First-principles data

Ga₂HfMg (P4/mmm) by r²SCAN -> phonon-limited resistivity at 300 K along the best direction in r2SCAN 9.35 μΩ cm, ratio of the highest to the lowest resistivity by direction in r2SCAN 1.17, phonon-limited resistivity at 77 K by Ziman's formula in r2SCAN 1.75 μΩ cm, rise of the phonon-limited resistivity with temperature at 300 K in r2SCAN 0.358 % per K, Drude lifetime of the electrons at 300 K in r2SCAN 14.0 fs, plasma energy in r2SCAN 5.80 eV
BeNiP (F4̄3m) by r²SCAN -> phonon-limited resistivity at 300 K along the best direction in r2SCAN 18.92 μΩ cm, ratio of the highest to the lowest resistivity by direction in r2SCAN 1.00, phonon-limited resistivity at 77 K by Ziman's formula in r2SCAN 2.83 μΩ cm, rise of the phonon-limited resistivity with temperature at 300 K 0.383 % per K, Drude lifetime of the electrons at 300 K in r2SCAN 4.9 fs, plasma energy in r2SCAN 7.26 eV
DyCuZnGa2 (I4mm) by r²SCAN -> phonon-limited resistivity at 300 K along the best direction in r2SCAN 13.43 μΩ cm, ratio of the highest to the lowest resistivity by direction in r2SCAN 1.37, phonon-limited resistivity at 77 K by Ziman's formula in r2SCAN 2.88 μΩ cm, rise of the phonon-limited resistivity with temperature at 300 K in r2SCAN 0.349 % per K, Drude lifetime of the electrons at 300 K in r2SCAN 8.4 fs, plasma energy in r2SCAN 6.27 eV
Li₃B₂C₆ (P6/mmm) by r²SCAN -> phonon-limited resistivity at 300 K along the best direction in r2SCAN 7.81 μΩ cm, ratio of the highest to the lowest resistivity by direction in r2SCAN 1.29, phonon-limited resistivity at 77 K by Ziman's formula in r2SCAN 0.33 μΩ cm, rise of the phonon-limited resistivity with temperature at 300 K 0.605 % per K, Drude lifetime of the electrons at 300 K in r2SCAN 36.4 fs, plasma energy in r2SCAN 3.99 eV
Hf4CN3 (I4/mmm) by r²SCAN -> phonon-limited resistivity at 300 K along the best direction in r2SCAN 11.49 μΩ cm, ratio of the highest to the lowest resistivity by direction in r2SCAN 2.08, phonon-limited resistivity at 77 K by Ziman's formula in r2SCAN 1.61 μΩ cm, rise of the phonon-limited resistivity with temperature at 300 K in r2SCAN 0.432 % per K, Drude lifetime of the electrons at 300 K in r2SCAN 7.0 fs, plasma energy in r2SCAN 7.08 eV
TiNiP (Pnma) by r²SCAN -> phonon-limited resistivity at 300 K along the best direction in r2SCAN 61.58 μΩ cm, ratio of the highest to the lowest resistivity by direction in r2SCAN 1.95, phonon-limited resistivity at 77 K by Ziman's formula in r2SCAN 9.08 μΩ cm, rise of the phonon-limited resistivity with temperature at 300 K 0.391 % per K, Drude lifetime of the electrons at 300 K in r2SCAN 11.9 fs, plasma energy in r2SCAN 2.20 eV
Ti6ReN4 (I4/mmm) by r²SCAN -> phonon-limited resistivity at 300 K along the best direction in r2SCAN 23.14 μΩ cm, ratio of the highest to the lowest resistivity by direction in r2SCAN 3.58, phonon-limited resistivity at 77 K by Ziman's formula in r2SCAN 2.29 μΩ cm, rise of the phonon-limited resistivity with temperature at 300 K in r2SCAN 0.435 % per K, Drude lifetime of the electrons at 300 K in r2SCAN 8.4 fs, plasma energy in r2SCAN 4.37 eV
Mg₃B₂O₂ (R3̄m) by r²SCAN -> phonon-limited resistivity at 300 K along the best direction in r2SCAN 30.61 μΩ cm, ratio of the highest to the lowest resistivity by direction in r2SCAN 73.06, phonon-limited resistivity at 77 K by Ziman's formula in r2SCAN 0.89 μΩ cm, rise of the phonon-limited resistivity with temperature at 300 K in r2SCAN 0.645 % per K, Drude lifetime of the electrons at 300 K in r2SCAN 15.5 fs, plasma energy in r2SCAN 2.63 eV
AlV₃Ta₂ (P6₃/mmc) by r²SCAN -> phonon-limited resistivity at 300 K along the best direction in r2SCAN 103.18 μΩ cm, ratio of the highest to the lowest resistivity by direction in r2SCAN 1.22, phonon-limited resistivity at 77 K by Ziman's formula in r2SCAN 19.18 μΩ cm, rise of the phonon-limited resistivity with temperature at 300 K in r2SCAN 0.361 % per K, Drude lifetime of the electrons at 300 K in r2SCAN 3.3 fs, plasma energy in r2SCAN 3.55 eV
hexagonal HfB₂ by r²SCAN -> phonon-limited resistivity at 300 K along the best direction in r2SCAN 4.79 μΩ cm, ratio of the highest to the lowest resistivity by direction in r2SCAN 1.22, phonon-limited resistivity at 77 K by Ziman's formula in r2SCAN 0.42 μΩ cm, rise of the phonon-limited resistivity with temperature at 300 K in r2SCAN 0.500 % per K, Drude lifetime of the electrons at 300 K in r2SCAN 41.3 fs, plasma energy in r2SCAN 4.82 eV
Ti₂Hf₃GeB₈ (P6̄m2) by r²SCAN -> phonon-limited resistivity at 300 K along the best direction in r2SCAN 13.89 μΩ cm, ratio of the highest to the lowest resistivity by direction in r2SCAN 1.86, phonon-limited resistivity at 77 K by Ziman's formula in r2SCAN 2.39 μΩ cm, rise of the phonon-limited resistivity with temperature at 300 K in r2SCAN 0.401 % per K, Drude lifetime of the electrons at 300 K in r2SCAN 19.5 fs, plasma energy in r2SCAN 3.91 eV
V5MoN6 (P-62m) by r²SCAN -> phonon-limited resistivity at 300 K along the best direction in r2SCAN 10.97 μΩ cm, ratio of the highest to the lowest resistivity by direction in r2SCAN 1.06, phonon-limited resistivity at 77 K by Ziman's formula 0.32 μΩ cm, rise of the phonon-limited resistivity with temperature at 300 K in r2SCAN 0.508 % per K, Drude lifetime of the electrons at 300 K in r2SCAN 59.5 fs, plasma energy in r2SCAN 2.71 eV
Na2Ta3S6 (P-62m) by r²SCAN -> phonon-limited resistivity at 300 K along the best direction in r2SCAN 72.55 μΩ cm, ratio of the highest to the lowest resistivity by direction in r2SCAN 3.62, phonon-limited resistivity at 77 K by Ziman's formula in r2SCAN 14.95 μΩ cm, rise of the phonon-limited resistivity with temperature at 300 K in r2SCAN 0.371 % per K, Drude lifetime of the electrons at 300 K in r2SCAN 9.7 fs, plasma energy in r2SCAN 2.29 eV
L21 AlZrNi₂ by r²SCAN -> phonon-limited resistivity at 300 K along the best direction in r2SCAN 57.58 μΩ cm, ratio of the highest to the lowest resistivity by direction in r2SCAN 1.00, phonon-limited resistivity at 77 K by Ziman's formula in r2SCAN 12.10 μΩ cm, rise of the phonon-limited resistivity with temperature at 300 K in r2SCAN 0.345 % per K, Drude lifetime of the electrons at 300 K in r2SCAN 4.1 fs, plasma energy in r2SCAN 4.53 eV
PaB₄ (P4/mbm) by r²SCAN -> phonon-limited resistivity at 300 K along the best direction in r2SCAN 17.40 μΩ cm, ratio of the highest to the lowest resistivity by direction in r2SCAN 1.28, phonon-limited resistivity at 77 K by Ziman's formula 1.68 μΩ cm, rise of the phonon-limited resistivity with temperature at 300 K in r2SCAN 0.499 % per K, Drude lifetime of the electrons at 300 K in r2SCAN 25.2 fs, plasma energy in r2SCAN 3.09 eV
ordered MoGe₀.₇₅Si₀.₂₅ (R3) by r²SCAN -> phonon-limited resistivity at 300 K along the best direction in r2SCAN 90.47 μΩ cm, ratio of the highest to the lowest resistivity by direction in r2SCAN 1.12, phonon-limited resistivity at 77 K by Ziman's formula in r2SCAN 16.61 μΩ cm, rise of the phonon-limited resistivity with temperature at 300 K in r2SCAN 0.356 % per K, Drude lifetime of the electrons at 300 K in r2SCAN 3.9 fs, plasma energy in r2SCAN 3.68 eV
Hf6CN (P-31c) by r²SCAN -> phonon-limited resistivity at 300 K along the best direction in r2SCAN 137.42 μΩ cm
Ta₄BaNa₃O₁₂ (Im3̄) by r²SCAN -> phonon-limited resistivity at 300 K along the best direction in r2SCAN 29.53 μΩ cm, ratio of the highest to the lowest resistivity by direction in r2SCAN 1.00, phonon-limited resistivity at 77 K by Ziman's formula in r2SCAN 2.10 μΩ cm, rise of the phonon-limited resistivity with temperature at 300 K in r2SCAN 0.473 % per K, Drude lifetime of the electrons at 300 K in r2SCAN 20.6 fs, plasma energy in r2SCAN 2.84 eV
HfSc₃N₄ (Pm3̄m) by r²SCAN -> phonon-limited resistivity at 300 K along the best direction in r2SCAN 11.18 μΩ cm, ratio of the highest to the lowest resistivity by direction in r2SCAN 1.00, phonon-limited resistivity at 77 K by Ziman's formula in r2SCAN 0.59 μΩ cm, rise of the phonon-limited resistivity with temperature at 300 K in r2SCAN 0.517 % per K, Drude lifetime of the electrons at 300 K in r2SCAN 17.0 fs, plasma energy in r2SCAN 5.08 eV
ordered PtHg₀.₂Zn₀.₈ (P4/m) by r²SCAN -> phonon-limited resistivity at 300 K along the best direction in r2SCAN 3.49 μΩ cm, ratio of the highest to the lowest resistivity by direction in r2SCAN 1.62, phonon-limited resistivity at 77 K by Ziman's formula 0.94 μΩ cm, rise of the phonon-limited resistivity with temperature at 300 K in r2SCAN 0.347 % per K, Drude lifetime of the electrons at 300 K in r2SCAN 23.3 fs, plasma energy in r2SCAN 6.70 eV
Pt₃NdB (P4mm) by r²SCAN -> phonon-limited resistivity at 300 K along the best direction in r2SCAN 7.92 μΩ cm, ratio of the highest to the lowest resistivity by direction in r2SCAN 1.09, phonon-limited resistivity at 77 K by Ziman's formula in r2SCAN 1.44 μΩ cm, rise of the phonon-limited resistivity with temperature at 300 K in r2SCAN 0.380 % per K, Drude lifetime of the electrons at 300 K 40.4 fs, plasma energy in r2SCAN 3.81 eV
Os₃TiB₈ (P6₃/mmc) by r²SCAN -> phonon-limited resistivity at 300 K along the best direction in r2SCAN 4.14 μΩ cm, ratio of the highest to the lowest resistivity by direction in r2SCAN 14.10, phonon-limited resistivity at 77 K by Ziman's formula in r2SCAN 0.83 μΩ cm, rise of the phonon-limited resistivity with temperature at 300 K 0.497 % per K, Drude lifetime of the electrons at 300 K in r2SCAN 19.7 fs, plasma energy in r2SCAN 4.78 eV
HgK (P1̄) by r²SCAN -> phonon-limited resistivity at 300 K along the best direction in r2SCAN 30.87 μΩ cm, ratio of the highest to the lowest resistivity by direction in r2SCAN 2.38, phonon-limited resistivity at 77 K by Ziman's formula in r2SCAN 10.89 μΩ cm, rise of the phonon-limited resistivity with temperature at 300 K in r2SCAN 0.336 % per K, Drude lifetime of the electrons at 300 K in r2SCAN 17.0 fs, plasma energy in r2SCAN 2.54 eV
AlZn₄Cu₅ (R3̄m) by r²SCAN -> phonon-limited resistivity at 300 K along the best direction in r2SCAN 4.22 μΩ cm, ratio of the highest to the lowest resistivity by direction in r2SCAN 1.10, phonon-limited resistivity at 77 K by Ziman's formula in r2SCAN 0.79 μΩ cm, rise of the phonon-limited resistivity with temperature at 300 K in r2SCAN 0.355 % per K, Drude lifetime of the electrons at 300 K in r2SCAN 13.4 fs, plasma energy in r2SCAN 9.15 eV